Computed values

θ-TaN(0001), with a full layer of NH in the places of the next N, Si atom (in C3H9Si; bonded to 3 C, and to N of the surface) of the adsorbed product of the step N-H* + SiMe3(NMe2) → N-SiMe3* + HNMe2, θ = 1.12 nm⁻²
functional: r2SCAN+rVV10
remark: an idealized termination; the program warned about the relaxation's electronic state; the product may have lower forms
silicon–carbon bond length: 1.89 angstrom
silicon–nitrogen bond distance to the surface: 1.73 angstrom
vertical position with respect to the top non-H surface atom prior to adsorption: 1.9 angstrom